DFT results

r2SCAN predicts that Ni substituting for Ir in Ti2Ru2IrRhAl2 (I4mm) (1 in 4) has a lattice constant a of 4.314 Å, a lattice constant c of 11.93 Å, a mean distance from the doped site to its 14 nearest neighbours of 2.788 Å and a change in volume per atom of -0.528 %.

PBE predicts that Nb3N5 (No. 63) has a lattice constant a of 3.887 Å, a lattice constant b of 10.32 Å, a lattice constant c of 10.34 Å, a density of 5.584 g/cm³, a mean distance to the nearest neighbour of 1.992 Å and a shortest distance between two atoms of 1.940 Å.

PBEsol predicts that Sb substituting for Sn (site 2 of 2) in Ag5CuSn2 (No. 6) (1-in-8 replacement) has a lattice constant a of 5.066 Å, a lattice constant b of 4.674 Å, a lattice constant c of 5.934 Å, a mean distance from the doped site to its 12 nearest neighbours of 2.945 Å and a change in volume per atom of 0.427 %.

PBEsol gives Ga substituting for Zn (site 1 of 3) in 6H-zinc(II) sulfide (dopant: Ga, 5.56%) a lattice constant a of 3.800 Å, a lattice constant c of 18.70 Å, a mean distance from the doped site to its 4 nearest neighbours of 2.441 Å and a change in volume per atom of 1.340 %.

PBEsol gives Sb substituting for Ge in ordered Sn0.25Ge0.5Si0.25O2 (No. 5) (1-in-4 replacement) a lattice constant a of 6.885 Å, a lattice constant b of 7.109 Å, a lattice constant c of 7.802 Å, a mean distance from the doped site to its 4 nearest neighbours of 1.986 Å and a change in volume per atom of 4.148 %.

PBE predicts that ordered Mg0.5Zn0.5Se (No. 115) has a lattice constant a of 4.138 Å and a lattice constant c of 5.885 Å.

PBEsol predicts that C substituting for N (next to 3 Al and 1 In) in ordered Al0.5In0.5N (No. 160) (dopant: C, 12.5%) has a lattice constant a of 3.324 Å, a lattice constant c of 16.37 Å, a mean distance from the doped site to its 4 nearest neighbours of 2.057 Å and a change in volume per atom of 1.544 %.

PBEsol gives Cl substituting for O (site 2 of 2) in GaAlO3 (No. 146) (1-in-24 replacement) a lattice constant a of 4.986 Å, a lattice constant c of 14.17 Å, a mean distance from the doped site to its 4 nearest neighbours of 2.415 Å and a change in volume per atom of 5.038 %.

PBEsol predicts that Sb substituting for Si (site 1 of 2) in GeSi3O8 (Cmmm) (1 in 6) has a lattice constant a of 6.211 Å, a lattice constant b of 6.133 Å, a lattice constant c of 5.636 Å, a mean distance from the doped site to its 6 nearest neighbours of 2.044 Å and a change in volume per atom of 8.682 %.

PBEsol gives In substituting for Sn (site 2 of 5) in NaSn2 (C2/m) (1 in 16) a lattice constant a of 13.46 Å, a lattice constant b of 6.778 Å, a lattice constant c of 15.53 Å, a mean distance from the doped site to its 4 nearest neighbours of 2.909 Å and a change in volume per atom of -0.591 %.

PBE+D3(BJ) gives As substituting for Se in ordered WS1.5Se0.5 (No. 164) (1-in-6 replacement) a lattice constant a of 3.190 Å, a lattice constant c of 24.36 Å, a mean distance from the doped site to its 3 nearest neighbours of 2.540 Å and a change in volume per atom of -0.709 %.

PBE gives Cd substituting for Tl in Sr2TlAsI2 (P-6m2) (under +0.75% of biaxial strain in the (0001) plane (on the ordered crystal's own axes), 1 in 4) a lattice constant a of 4.601 Å, a lattice constant c of 13.07 Å, a mean distance from the doped site to its 6 nearest neighbours of 3.736 Å and a change in volume per atom of 1.264 %.